{"formula": "Ruddlesden-Popper Sr5Ti4O13 with 4 Ba for Sr in 2 formula units", "case": "lowest arrangement found, stress-free, space group Fmm2, the ideal Ruddlesden-Popper cell's axes a ≤ b", "xc": "PBEsol on r2SCAN+rVV10 geometries", "remark": "not checked against measurements", "mean Ti Born charge Z* parallel to a [e]": 6.89, "average Z*_bb(Ti) [e]": 6.89, "mean Ti Born charge Z* parallel to the c axis [e]": 6.29, "mean O Born charge Z* parallel to a [e]": -3.11, "average Z*_bb(O) [e]": -3.11, "mean O Born charge Z* parallel to the c axis [e]": -2.99}
{"formula": "niobium-doped c-SrTiO3 (Pm-3m) (Nb on 12.5% of Ti sites, 2.1×10²¹ Nb atoms per cm³)", "case": "periodically repeated neutral dopants, lattice constants fixed at the undoped r2SCAN values, no SOC", "xc": "HSE06 on r2SCAN geometries", "remark": "not checked against measurements; forms that distort the whole host were lower", "ratio of free-electron concentration to dopant concentration": 1}
{"formula": "non-crystalline In–Ga–Zn oxide with [In]:[Ga]:[Zn] = 1:4:1", "case": "O atom (bonded to 1 In, 2 Ga and 1 Zn; 3.38 Å from the defect) at interstitial H (charge -1; as a hydroxyl; nearest metals Ga at 2.4 Å, In at 2.4 Å, Ga at 2.5 Å, Zn at 2.6 Å and Ga at 2.7 Å)", "xc": "r²SCAN", "remark": "not checked against measurements; a learned potential made the glass; metals trap two of the electrons, and in HSE06 such forms are almost never as stable as charge +1; without the cell's charged background, about 0.2 eV higher per unit of positive charge; with the core hole its sign may differ", "initial-state chemical shift of the O 1s binding energy from its mean in the defect-free film [eV]": 0.40, "initial-state contribution to the O 1s binding energy shift, referenced to the same atom with no defect present [eV]": 0.06}
{"formula": "hexagonal La2O3", "case": "Ge replacing La next to F replacing O, defect charge -1, S = 1/2, O position (4 × La, d_avg = 2.39 Å), ~C1 point symmetry", "xc": "HSE", "remark": "this charge is never the stable one", "total spin-up minus spin-down population of the F atoms [electrons]": 0.01, "total spin-up minus spin-down population of the Ge atoms [electrons]": 0.50, "total spin-up minus spin-down population of the La atoms [electrons]": 0.15, "total spin-up minus spin-down population of the O atoms [electrons]": 0.34}
{"formula": "amorphous In-Ga-O with In:Ga = 1:2", "case": "21 O atoms (those within 4 Å of the defect) at an O vacancy with one H 4.3 Å away (charge +1; as H on metal; the missing O was bonded to 1 In and 2 Ga; the metals nearest to the vacant site are Ga at 1.9 Å, In at 2.0 Å, Ga at 2.3 Å, In at 2.9 Å and Ga at 3.5 Å)", "xc": "r²SCAN", "remark": "not checked against measurements; a learned potential made the glass; without the cell's charged background, about 0.2 eV higher per unit of positive charge", "average O 1s XPS binding-energy shift (initial-state approximation, referenced to the same atoms without the defect) [eV]": 0.17}
{"formula": "MgZn7Se8", "sg": "F-43m", "case": "Pt on Mg's site, an ordered alloy", "xc": "DD-RSH-CAM", "remark": "spin-orbit coupling matters here, and is left out; less sure for a partly filled d or f shell; a charge may not be stable", "(−2/−1) double acceptor level above the valence band [eV]": 3.03, "(−2/−1) double acceptor level below the conduction band [eV]": 0.17}
{"formula": "wurtzite AlN", "sg": "P6_3mc", "case": "Mg replacing Al next to Li replacing Al, charge 0, spin 3/2, about Cs symmetry, nucleus: Li with 4 N at 1.97 to 2.12 Å, part of the defect, 1.97 Å from the atom with the most spin", "xc": "PBEsol on HSE06 geometries", "a_iso(⁷Li) [MHz]": -4.63, "dipolar HFCC A_dip of ⁷Li (A∥ = A_iso + 2A_dip) [MHz]": -0.98, "⁷Li quadrupolar coupling constant C_Q [MHz]": 0.08, "Voronoi spin population of the atom [electrons]": 0.093}
{"formula": "bare Ru(0001)", "case": "band of the symmetric C-H stretch of CH3 bonded to O (one mode per cell) at the reacting site before the step OMe* → O* + CH3* (earlier: OMe is adsorbed alone), 1.0 nm² cell", "xc": "rev-vdW-DF2", "remark": "such values missed their lab check in r2SCAN+rVV10", "band position (harmonic approximation) [cm⁻¹]": 2923}
{"formula": "zinc blende Ge0.5Si0.5", "sg": "F-43m", "case": "Au replacing Si, ordered host, 1×10²⁰ defects per cm³ in charge state +1, excluding free-carrier scattering", "xc": "PBEsol (partly with r2SCAN force constants) + T-matrix and Boltzmann transport", "remark": "the same calculation in r2SCAN missed its lab check on dopants that give free carriers; rough, as its electronic state depends on the k-points; the real, disordered material conducts heat much less well; the force constants are rough", "κ_L reduction at 300 K [%]": 83, "defect-induced thermal resistivity at 300 K [m K/kW]": 45}
{"formula": "hydrogenated amorphous silicon-carbon alloy (a-SiC:H) with 42 at.% H (model composition Si40C44H60)", "case": "reaction Si-C + HCl → Si-Cl + H-C of one molecule with one Si-C bond, typical Si–C bond of 1.92 Å, with 4 C around the attacked Si and 2 H plus 2 Si on the leaving C, at angles of 103°, 109° and 120° to the bond, bare site", "xc": "r2SCAN+rVV10", "remark": "the glass is a bond-switching model", "q_Bader(attacked Si) [e]": 2.67, "net Bader charge on the departing C [e]": -1.38}
{"formula": "4H-SiC", "sg": "P6_3mc", "case": "Au replacing Si, 4H polytype, charge 0, spin 3/2, on the hexagonal site of Si, about C3v symmetry, nucleus: Au with 4 C at 2.12 to 2.13 Å, part of the defect and with the most spin", "xc": "r2SCAN on HSE06 geometries", "Voronoi spin population of the atom [electrons]": 0.606}
{"formula": "free-standing rutile (P42/mnm) TiO2(100) slab with 6 cation layers", "case": "(2×2) cell, 5 HF(ads)/54 Å² on each side", "xc": "one-shot HSE06 on r2SCAN+rVV10 orbitals and geometries", "remark": "not checked against measurements; some molecules are loosely bound and turn easily; sensitive to the arrangement of H", "Δ(E_vac − E_VBM) relative to the bare film (bulk VBM, mean of the two faces) [eV]": -0.52}
{"formula": "ordered Mg0.75Cd0.25Te", "sg": "P-43m", "case": "interstitial C, alloy with an ordered atomic arrangement", "xc": "HSE", "remark": "a lower state may be missing; this method missed its lab check on levels", "zero-phonon transition energy for electron capture by the q = +1 defect [eV]": 1.82, "lattice reorganization energy λ (e⁻ capture, initial q = +1) [eV]": 1.78}
{"formula": "otherwise H-passivated Si(001)-(2 × 1) surface", "case": "reaction SnH3* + H* → SnH2* + H2(g) (elimination from an adsorbed fragment; the group's H leaves with the other site's H) at the two atoms of one dimer (Si-SnH3 and Si-H), calculated in a cell of 2.36 square nanometers", "xc": "transition-state theory on RPBE//r2SCAN+rVV10", "remark": "not checked against measurements", "log10 of the first-order rate constant for barrier crossing in 1/s at 400 °C": 0.0, "log10 of the first-order rate constant for barrier crossing in 1/s at 600 °C": 3.3, "log10 of the first-order rate constant for barrier crossing in 1/s at 800 °C": 5.4, "log10 of the first-order rate constant for barrier crossing in 1/s at 1000 °C": 6.8}
{"formula": "electron-induced dipolar dissociation of gaseous V(NCO)4 into V(NCO)3⁺ and NCO⁻", "xc": "r2SCAN-D4//ωB97X-D3(BJ)", "remark": "not checked against measurements", "minimum energy thermochemically required for the reaction at 0 K [eV]": 8.37}
{"formula": "ordered Ga0.25Al0.75P", "sg": "P-43m", "case": "interstitial Ru, alloy with an ordered atomic arrangement", "xc": "r2SCAN with HSE06 band edges", "remark": "a lower state may be missing; a further charge may be stable", "max. stable charge state q [e]": 2}
{"formula": "OH-terminated amorphous InGaZnO4 (6.9 OH nm⁻²)", "case": "reaction O-H* + W(NtBu)2(NMe2)2 → O-W(NtBu)2(NMe2)* + HNMe2 (first ligand exchange), calculated in a cell of 1.16 square nanometers", "xc": "r2SCAN+rVV10", "remark": "this method missed its lab check on barriers; crowded by its periodic images; one patch of a glass that a learned potential made", "ΔE‡ relative to the adsorbed reactants [eV]": 0.27, "relative energy of the TS (separated reactants = 0) [eV]": -1.24, "transition-state energy relative to the adsorbed products [eV]": 0.65}
{"formula": "amorphous In-Zn-O with In:Zn = 1:5", "case": "Zn atom (bonded to 3 O and 1 H; to 4 O without the defect; 1.76 Å from the defect) at an O vacancy holding two H (charge +2; as one H on metal and a hydroxyl; the missing O was bonded to 2 In and 2 Zn; nearest metals Zn at 1.9 Å, Zn at 1.9 Å, In at 2.6 Å, In at 2.9 Å and Zn at 3.3 Å)", "xc": "LAK on r2SCAN geometries", "remark": "such values missed their lab check; a learned potential made the glass", "nuclear quadrupole coupling constant C_Q of ⁶⁷Zn [MHz]": 22.5}
{"formula": "Zn-on-Al substitutional defect near the amorphous Al2O3/amorphous InGaZn4O7 heterointerface", "case": "z = 1.9 Å into a-Al2O3 (z = 0 at interface 2), bonding neighbors: 5 O", "xc": "HSE", "remark": "one site in one model; a metastable level; involves a charge at which the stack's own anions bond to each other; not converged with the cell's size; this method missed its lab check", "E_t − E_v (+1/0), a-InGaZn4O7 [eV]": 1.35, "depth of the (+1/0) defect level below the conduction band edge of amorphous InGaZn4O7 [eV]": 1.13, "E_t − E_v (+1/0), a-Al2O3 [eV]": 1.34, "depth of the (+1/0) defect level below the conduction band edge of amorphous Al2O3 [eV]": 4.10}
{"formula": "(110) face of tungsten, initially clean, with 14.2 O per nm² added", "case": "one impact of a neutral 15 eV Ar atom, normal incidence, aimed 0.1 Å from the highest atom (O), path passing 0.11 Å from O 1.2 Å above the top and 1.60 Å from W at the top, slab at 0 K, depth below the host's highest atom (negative above)", "xc": "r2SCAN molecular dynamics", "remark": "one trajectory, not a mean", "increase in potential energy at t = 91.1 fs [eV]": 8.54, "increase in potential energy at t = 105.8 fs [eV]": 7.62, "increase in potential energy at t = 120.4 fs [eV]": 6.72, "increase in potential energy at t = 162 fs [eV]": 6.76, "increase in potential energy at t = 327.2 fs [eV]": 4.96}
{"formula": "hydroxylated α-quartz SiO2(0001) (9.7 geminal silanols/nm²)", "case": "etch step (*O)SiF3 + HCl(g) + NH3(g) → *OH + NH3(g) + SiClF3(g) (HCl breaking the last Si-O back bond, with NH3 as the proton's relay; once the site has reacted with 1 HF), computational cell spanning 1.44 nm² in the surface plane", "xc": "r2SCAN+rVV10", "remark": "not checked against measurements; a proton is already shared or passed in the adsorbed state", "co-adsorption energy of the two reactant molecules (negative if bound) [eV]": -1.49}
{"formula": "fluorinated α-Al2O3(0001), with 15.3 F per nm²", "case": "ligand transfer F* + In(CH3)3 → CH3* + InF(CH3)2, which hands CH3 to a top Al atom (originally bonded to 3 O and 3 F), 1.37 nm² cell", "xc": "r2SCAN+rVV10", "C-Al separation at the saddle point (bond formed in the reaction) [angstrom]": 2.22, "In-F separation at the saddle point (bond formed in the reaction) [angstrom]": 2.41, "interatomic In-C distance in the activated complex (bond cleaved by the reaction) [angstrom]": 2.36, "interatomic F-Al distance in the activated complex (bond cleaved by the reaction) [angstrom]": 1.78, "minimum possible magnitude of the TS imaginary frequency [cm⁻¹]": 82}
{"formula": "ligand redistribution RuF5(g) + Al(C2H5)3(g) → Ru(C2H5)F4(g) + Al(C2H5)2F(g)", "xc": "PW6B95-D3(BJ)//ωB97X-D3(BJ)", "remark": "not checked against measurements; DFT didn't confirm the whole path; spin-contaminated; part of the path wasn't followed, so the barrier may be higher", "transition-state enthalpy at 298 K (relative to the separated reactants, quartet path) [kJ/mol]": -232.5}
{"formula": "ZrSiO4", "sg": "I41/amd", "case": "Y on Zr's site, charge +1, spin 1, about C1 symmetry, nucleus: Y with 8 O at 2.20 to 2.61 Å, part of the defect, 2.61 Å from the atom with the most spin", "xc": "r2SCAN on HSE06 geometries", "remark": "the isotropic part lacks core polarization", "⁸⁹Y Fermi contact coupling a_iso [MHz]": 0.68, "⁸⁹Y uniaxial hyperfine constant (A∥ − a_iso)/2 [MHz]": 0.53}
{"formula": "La,H-codoped polar orthorhombic Hf0.5Zr0.5O2 (Pca2₁) with La on 6.25% of cation sites and H on 3.12% of anion sites", "case": "stress-free cell, one SQS of composition Hf15Zr15La2O62H2, uniform +P to -P reversal, polar ↔ spacer layers", "xc": "r2SCAN+rVV10", "remark": "the band's highest image may be no saddle; another path to the same state is lower", "volume per cation site at the transition state [Å³]": 36.35, "calculated E_g (at the transition state) [eV]": 4.75}
{"formula": "amorphous In-Ga-O with In:Ga = 1:1", "case": "O atom (bonded to 2 In and 1 Ga; 3.02 Å from the defect) at an O vacancy holding two H (charge +2; as one H on metal and a hydroxyl; the missing O was bonded to 2 In and 1 Ga; nearest metals Ga at 1.8 Å, In at 2.3 Å, In at 2.9 Å, In at 3.7 Å and Ga at 3.7 Å)", "xc": "r²SCAN", "remark": "not checked against measurements; a learned potential made the glass; without the cell's charged background, about 0.2 eV higher per unit of positive charge; with the core hole its sign may differ", "initial-state chemical shift of the O 1s binding energy from its mean in the defect-free film [eV]": -0.19, "initial-state contribution to the O 1s binding energy shift, referenced to the same atom with no defect present [eV]": 0.10}
{"formula": "the reaction SiH2OCH(CH3)2* → SiHOCH(CH3)2* + H* on Si/Ti-terminated Ti5Si3(0001)", "xc": "rev-vdW-DF2", "remark": "the program warned about an electronic state; the barrier may be too low, as DFT didn't follow the whole path", "silicon-hydrogen distance in the activated complex (bond being broken) [angstrom]": 1.80, "magnitude of the imaginary frequency at the transition state in the rigid-slab approximation [cm⁻¹]": 560, "q_ads(TS), net Bader charge [e]": -0.97, "zero-point vibrational energy correction to the forward reaction barrier [eV]": -0.08}
{"formula": "the first transition state in the aqueous cleavage of the Si-O bond of Si(OH)3-OH by HF", "case": "4 further explicit waters, etchant at 1 mol/L, associative path; at this point: Si-F forms", "xc": "ωB97M-V/SMD//B3LYP-D4", "Wiberg bond order between the central Si and the leaving O": 0.69, "intrinsic atomic orbital (IAO) charge on the Si center [e]": 1.92, "leaving O atom charge (IAO) [e]": -0.94, "Wiberg bond index of the forming Si–F bond": 0.20}
{"formula": "gaseous MoF4(OH)", "case": "name: tetrafluoro(hydroxo)molybdenum", "xc": "binary-encounter-Bethe (BEB) theory on G0W0 levels//ωB97X-D3(BJ)", "remark": "not checked against measurements", "total ionization cross section at an incident electron energy of 12 eV [Å²]": 0.0619, "total ionization cross section at an incident electron energy of 15 eV [Å²]": 0.245, "total ionization cross section at an incident electron energy of 20 eV [Å²]": 1.85, "total ionization cross section at an incident electron energy of 30 eV [Å²]": 5.13, "total ionization cross section at an incident electron energy of 50 eV [Å²]": 8.58, "total ionization cross section at an incident electron energy of 70 eV [Å²]": 10.1}
{"formula": "adsorbed zinc cluster of 4 atoms on clean MgO(100)", "case": "putative global minimum, unreacted with the surface", "xc": "r2SCAN+rVV10", "remark": "this method missed its lab check", "binding energy per atom relative to isolated adatoms (positive = bound) [eV]": 0.32, "ΔE for detaching one adatom to infinite separation on the surface [eV]": 0.70, "formation energy per atom with respect to bulk metal [eV]": 1.07, "per-atom atomisation energy of the adsorbed cluster into gas-phase atoms, leaving the clean slab [eV]": 0.61, "ΔE of fission into supported clusters of size 2 and 2 [eV]": 1.07}
{"formula": "gas-phase conversion of SiI(CH3)3 to SiI2(CH3)2 via protonolysis by HI with release of CH4", "xc": "PBE0-D3(BJ)//ωB97X-D3(BJ)", "Δ_rH(298 K) [kJ mol⁻¹]": -84.3}
{"formula": "reaction Ir(CH2CHCHCH2)(Cp)* + O* → Ir(CH2CHCHCH2)* + cyclo[CH(O)CHCHCHCH]* on Ir(211) precovered with 7.7 O per nm²", "case": "1.82 nm² of surface per periodic cell", "xc": "RPBE//rev-vdW-DF2", "remark": "the path's real top is probably higher; the clean surface's value is doubtful; the clean surface was searched harder than the layer; only an estimate, as no saddle converged; the clean surface's cell may differ in width; it binds differently on the clean surface", "ΔΔE_TS (covered − clean, each vs. gas phase) [eV]": 4.04}